{"compound": "(10-10)-oriented PdTe2 surface", "space_group": "P-3m1", "system": "17.5 Å film", "method": "r2SCAN+rVV10", "remark": "doubtful: it includes the strain energy of another functional's geometry", "surface energy [J/m²]": 0.61}
{"compound": "rutile GeO2", "space_group": "P42/mnm", "system": "(001) surface, 10.2 Å film", "method": "PBE+D3(BJ)", "remark": "doubtful: it includes the strain energy of another functional's geometry", "surface energy [J/m²]": 2.38}
{"compound": "(11-20)-oriented CuPt-ordered InP0.5As0.5 surface", "system": "6.3 Å film", "method": "rSCAN", "remark": "doubtful: it includes the strain energy of another functional's geometry", "surface energy [J/m²]": 0.67}
{"compound": "(110)-oriented cubic BAs surface", "space_group": "F-43m", "system": "11.8 Å film", "method": "r2SCAN", "surface energy [J/m²]": 1.60}
{"compound": "(010)-oriented ordered Cd0.5Zn0.5O surface", "space_group": "Pmn2_1", "system": "12.2 Å film", "method": "PET-OMat-S (machine-learned potential)", "surface energy [J/m²]": 1.91}
{"compound": "WP2", "space_group": "Cmc21", "system": "(010) surface, 16.8 Å film", "method": "PET-MAD-S 1.6 (machine-learned potential)", "surface energy [J/m²]": 1.38}
{"compound": "Li2SnN2", "space_group": "P-3m1", "system": "(10-11) surface, 5.1 Å film", "method": "revTPSS", "remark": "doubtful: it includes the strain energy of another functional's geometry", "surface energy [J/m²]": 0.89}
{"compound": "HfPtGe2", "space_group": "Pmn21", "system": "(100) surface, 3.8 Å film", "method": "PET-MAD-S 1.6 (machine-learned potential)", "surface energy [J/m²]": 1.22}
{"compound": "TiTaNbMo3", "space_group": "Cmm2", "system": "(010) surface, 9.1 Å film", "method": "PBE", "remark": "doubtful: it includes the strain energy of another functional's geometry", "surface energy [J/m²]": 2.44}
{"compound": "(001)-oriented CuCo surface", "space_group": "P2/m", "system": "6.1 Å film", "method": "MEAM (force field)", "surface energy [J/m²]": 1.37}
{"compound": "PdAl", "space_group": "P213", "system": "(001) surface, 9.8 Å film", "method": "PBEsol", "remark": "doubtful: it includes the strain energy of another functional's geometry", "surface energy [J/m²]": 1.61}
{"compound": "(010)-oriented FeCo surface", "space_group": "Cmmm", "system": "16.1 Å film", "method": "EAM (force field)", "surface energy [J/m²]": 1.77}
{"compound": "(110)-oriented bcc Mo surface", "system": "11.0 Å film", "experimental value": "Mo (bcc, Im-3m): mean surface energy = 2.2 J/m²", "method": "PBEsol", "remark": "doubtful: it includes the strain energy of another functional's geometry", "surface energy [J/m²]": 3.19}
{"compound": "(110)-oriented Ga2CrMn surface", "space_group": "Fm-3m", "system": "6.2 Å film", "method": "LDA", "surface energy [J/m²]": 1.83}
{"compound": "(100)-oriented ordered Zr0.5Ti0.5Si surface", "space_group": "Pmn2_1", "system": "7.4 Å film", "method": "PBE", "remark": "doubtful: it includes the strain energy of another functional's geometry", "surface energy [J/m²]": 1.86}
{"compound": "HfMnGe", "space_group": "P-62m", "system": "(10-10) surface, 11.3 Å film", "method": "PBEsol", "surface energy [J/m²]": 2.44}